{"compound": "monoclinic MoBaTeO₅F₂", "space_group": "P2₁/c", "method": "r²SCAN", "modulus of the molybdenum nuclear quadrupole coupling e²Qq/h [MHz]": 2.53, "highest pure quadrupole resonance frequency of molybdenum [MHz]": 0.710, "Vzz at the Te nucleus [×10²¹ V/m²]": -48.3, "η of the EFG at Te": 0.13}
{"compound": "rhombohedral ZnCuNiSr", "space_group": "R3m", "method": "r²SCAN", "enthalpy of formation [eV atom⁻¹]": -0.17}
{"compound": "HoGa2", "space_group": "P6/mmm", "method": "r²SCAN", "bare Drude plasma energy [eV]": 4.96, "smallest principal Drude plasma energy ħω_p [eV]": 4.36, "lowest plasmon energy [eV]": 14.32, "solar absorptance of an opaque sample [%]": 50, "VLT (10 nm film) [%]": 27, "bandwidth of hyperbolic dispersion [eV]": 0.00}
{"compound": "Nb4Ru", "space_group": "C2/m", "method": "r²SCAN", "imaginary part of the interband dielectric function at 3 eV": 18, "imaginary part of the interband dielectric function at 5 eV": 16}
{"compound": "tetragonal CuIrNi₂", "space_group": "P4/mmm", "method": "r²SCAN", "enthalpy of formation [eV atom⁻¹]": 0.05}
{"compound": "PrMo6S8", "space_group": "R-3", "method": "r²SCAN", "Vzz at the Mo nucleus [×10²¹ V/m²]": -3.39, "η of the EFG at Mo": 0.78, "modulus of the molybdenum nuclear quadrupole coupling e²Qq/h [MHz]": 1.81, "highest pure quadrupole resonance frequency of molybdenum [MHz]": 0.495}
{"compound": "NbTe2", "space_group": "P63/mmc", "method": "r2SCAN+rVV10", "Bader volume averaged over Nb sites [Å³]": 16.0, "Bader volume averaged over Te sites [Å³]": 33.8}
{"compound": "trigonal AuPd₆La₂", "space_group": "P3̄m1", "method": "r²SCAN", "Bader volume averaged over La sites [Å³]": 20.9, "Bader volume averaged over Pd sites [Å³]": 18.9, "Bader volume averaged over Au sites [Å³]": 21.5}